{"formula": "monoclinic HfO2", "sg": "P21/c, #14", "case": "Fe in an interstitial position, charge -1, spin 1/2, about C1 symmetry, nucleus: Hf with 7 O at 2.04 to 2.25 Å, 4.43 Å from the atom with the most spin", "xc": "HSE06", "remark": "hardly checked against measurements for such a metal; the orbital term is left out, and may be large; the isotropic part lacks core polarization", "smallest-magnitude principal value of the ¹⁷⁷Hf hyperfine tensor [MHz]": 9.51, "principal component of A(¹⁷⁷Hf) with the second-largest magnitude [MHz]": 9.73, "¹⁷⁷Hf HFC principal value Aii (greatest in magnitude) [MHz]": 12.2}
{"formula": "an O vacancy near the interface of amorphous SiO2 on amorphous InGaZnO4", "case": "1.2 Å into the amorphous InGaZnO4 from interface 2, at a site bonded to 3 In", "xc": "HSE06", "remark": "one site in one model; this method missed its lab check", "isotropic 115In hyperfine parameter at the most spin-polarized atom in charge state -1 [MHz]": 5387.9}
{"formula": "adsorbed N(CH3)2 on the Ni-terminated (100) surface of δ-Ni2Si (axis setting b < a < c)", "case": "A = 1.05 nm²", "xc": "r²SCAN+rVV10//rev-vdW-DF2", "remark": "not checked against measurements; the surface itself rearranges; a forced packing, past saturation; may be too high, as it was run without spin", "mean energy of formation per adspecies at a surface density of 7.6 nm⁻², relative to CH4(g), NH3(g) and H2(g) [eV]": 2.67}
{"formula": "polar orthorhombic (Pca21) ZrO2 with Mn on 9.38% of the cation sites and compensating vacancies on 4.69% of the O sites", "case": "stress-free, one quasi-random Zr29Mn3O61 cell", "xc": "r²SCAN+rVV10", "remark": "a more distorted form of the stress-free polar phase is lower", "one third of the trace of the static dielectric tensor at fixed strain": 27.0, "static dielectric tensor component ε11 at fixed strain, with 1 along the long axis a": 22.0, "clamped static relative permittivity along b": 25.9, "ε33^S (static, polar axis c)": 33.0}
{"formula": "amorphous InGaZnO_x (In/Ga/Zn molar ratio 5/1/6)", "case": "O atom (bonded to 2 In and 1 Ga; to 3 In and 1 Ga without the defect; 3.43 Å from the defect) at interstitial H (charge -1; as H on metal; nearest metals In at 1.9 Å, Zn at 1.9 Å, Zn at 2.4 Å, In at 2.5 Å and Ga at 3.2 Å)", "xc": "r²SCAN", "remark": "not checked against measurements; a learned potential made the glass; usually not the lowest form at this charge; without the cell's charged background, about 0.2 eV higher per unit of positive charge; with the core hole its sign may differ", "O 1s binding energy shift in the initial-state approximation, relative to the O mean in the pristine film [eV]": -0.10, "O 1s binding energy shift without final-state effects, relative to the same atom in the absence of the defect [eV]": -0.04}
{"formula": "TiN(100) (clean surface)", "case": "reaction [C5H7O2]* + Ru(PhEt)(Et-chd) → [C5H7O2]Ru(PhEt)* + Et-chd (Ru(PhEt)(Et-chd) = (1-ethyl-1,4-cyclohexadiene)(ethylbenzene)ruthenium) at a full inhibitor layer of acetylacetone (enol) (bound by Hacac → C5H7O2* + ½ H2; 3.4 per nm²), less one molecule per cell,, at a gas pressure of 10 Pa, in a 1.78 nm² simulation cell", "xc": "transition-state theory on rev-vdW-DF2//r²SCAN+rVV10", "remark": "not checked against measurements; a higher saddle may lie on the way; a spectator ligand has slipped on or left its metal; from a constrained structure, not a true saddle; its electronic state is in doubt; with estimated vibrations", "log10 of the net turnover frequency in s⁻¹ at 150 °C, neglecting competing reactions": -24.0, "log10 of the net turnover frequency in s⁻¹ at 250 °C, neglecting competing reactions": -19.7, "log10 of the net turnover frequency in s⁻¹ at 350 °C, neglecting competing reactions": -16.7}
{"formula": "nitrogen substituting for oxygen in amorphous InGaZnO4 with a low density of 4.75 g/cm³", "case": "on O site, pre-defect bond distances to Ga/In/In = 1.82/2.06/2.11 Å", "xc": "DD-PBE0", "remark": "a learned potential made the glass; not checked against measurements, and a related check on crystals missed; a single hole may be bound too weakly; one site in one model", "Ec − ε(1+/0) [eV]": 1.72, "Ec − ε(0/1-) [eV]": 0.93, "ε(1+/0) − Ev [eV]": 2.55, "ε(0/1-) − Ev [eV]": 3.34}
{"formula": "the gas-phase reaction Ru(cyclo[CHCHCHCHN])(EtCp) + Si(OH)(NH2)3 → Ru(cyclo[CHCHCHCHN])(OSi(NH2)3) + EtCpH", "case": "second reactant: a molecular model of a silanol on nitride; surface modeled: silicon nitride; EtCpH: 1-ethylcyclopentadiene", "xc": "transition-state theory with Eckart tunneling on PW6B95-D3(BJ)//ωB97X-D3(BJ)", "remark": "not checked against measurements; another of the model's groups binds in the highest saddle, which may lie too low; part of the path wasn't followed, so the barrier may be higher", "log10 k_HPL at 100 °C (k in cm³/molecule/s)": -41.4, "log10 k_HPL at 200 °C (k in cm³/molecule/s)": -36.3, "log10 k_HPL at 300 °C (k in cm³/molecule/s)": -32.9, "log10 k_HPL at 400 °C (k in cm³/molecule/s)": -30.5}
{"formula": "vertical heterostructure of one PtSe2 monolayer on one polar α-In2Se3-type Ga2S3 monolayer", "case": "1×1 PtSe2 overlayer on the sixfold side of a 1×1 polar layer strained to match it, polarization directed away from the overlayer", "xc": "rev-vdW-DF2 with spin-orbit coupling", "remark": "not checked against measurements", "VBM relative to the vacuum level above (at 0.31 of the way from Γ to K) [eV]": -5.630, "contribution of layer 1 from the bottom to the valence band maximum [%]": 16, "contribution of layer 2 from the bottom to the valence band maximum [%]": 84, "conduction band edge at Γ with respect to the vacuum level above the slab [eV]": -5.445, "layer 1 contribution to the CBM (layers counted from the bottom) [%]": 89, "layer 2 contribution to the CBM (layers counted from the bottom) [%]": 11}
{"formula": "C", "sg": "Fd-3m, #227", "case": "substitutional Cl, charge 0, spin 3/2, about C2v symmetry, nucleus: C with 4 C at 1.51 to 1.58 Å, 3.2 Å from the atom with the most spin, mean of 4 alike", "xc": "r²SCAN on HSE06 geometries", "remark": "the ground state is unsure", "atomic spin population (Voronoi partitioning) [electrons]": 0.011}
{"formula": "initially clean AlN(10-10) with 9.7 adsorbed HF molecules per nm²", "case": "removal of one surface atom as NH3(g), cell area 0.93 nm²", "xc": "HSE06//r²SCAN+rVV10", "remark": "not checked against measurements; a rebuilt layer, which a real surface needn't reach; an upper bound", "minimum removal energy over the sites sampled, any ligands coming from the surface [eV]": 1.37}
{"formula": "lone copper adatom at a close-packed step on Cu(100) whose edge has magnesium in every second site", "xc": "transition-state theory on PBEsol with r²SCAN+rVV10's prefactor", "remark": "the same calculation in r2SCAN+rVV10 missed its lab check on barriers; the adatom is metastable, as it's lower once it enters or rearranges the surface; the added element's arrangement is assumed", "k_edge per path for hopping along the step foot (T = 25 °C) [s⁻¹]": 570, "k_edge per path for hopping along the step foot (T = 100 °C) [s⁻¹]": 54000, "k_edge per path for hopping along the step foot (T = 250 °C) [s⁻¹]": 9.5e+06, "k_edge per path for hopping along the step foot (T = 400 °C) [s⁻¹]": 1.7e+08}
{"formula": "anosovite-type Ta3N5", "case": "Cu in an interstitial position", "xc": "HSE06", "nearest-neighbor Cu-N distance (charge state +3) [angstrom]": 1.90, "nearest-neighbor Cu-N distance (charge state +2) [angstrom]": 1.91, "nearest-neighbor Cu-N distance (charge state +1) [angstrom]": 1.95}
{"formula": "adsorbate-free Ru (0001) facet", "case": "C atom (in C9H9O3Ru; bonded to 2 H, C and Ru, and to Ru of the surface) of the adsorbed product of the step Ru(dmbd)(CO)3 → C9H9O3Ru* + H* (Ru(dmbd)(CO)3 dissociates at a C-H bond of one of the diene's methyls; dmbd = 2,3-dimethylbutadiene), areal coverage of 0.99 per square nanometer", "xc": "r²SCAN on r²SCAN+rVV10 geometries", "remark": "the product may have lower forms", "ground-state Bader charge of C [e]": -0.31, "Bader charge of C with the core hole (hole charge included) [e]": -1.24, "Bader electrons gained by the adsorbate upon core-hole creation (overestimates the charge transfer)": 0.69}
{"formula": "amorphous InGaZnO_x (In/Ga/Zn molar ratio 2/1/1)", "case": "O atom (bonded to 2 In and 1 Ga; 3.74 Å from the defect) at interstitial H (charge -1; as H on metal; nearest metals In at 1.8 Å, In at 1.9 Å, Ga at 2.8 Å, In at 3.4 Å and Ga at 3.5 Å)", "xc": "LAK on r²SCAN geometries", "remark": "such values missed their lab check; a learned potential made the glass; usually not the lowest form at this charge", "C_Q (e²qQ/h) of ¹⁷O [MHz]": 4.06}
{"formula": "isolated system of one neutral germanium atom and one neutral krypton atom", "case": "state: lowest found, energy reference: free atoms", "xc": "scalar-relativistic Hartree-Fock", "remark": "not checked against measurements", "potential energy of interaction with the atoms 2 Å apart [eV]": 3.790, "potential energy of interaction with the atoms 2.2 Å apart [eV]": 1.977, "potential energy of interaction with the atoms 2.4 Å apart [eV]": 1.048, "potential energy of interaction with the atoms 2.6 Å apart [eV]": 0.559, "potential energy of interaction with the atoms 2.8 Å apart [eV]": 0.298}